## rhombohedral Sb2Te2Se (R3m), temperature: 300, doping: 20
r²SCAN results
two-signed thermoelectric power at T = 300 K: 0 μV/K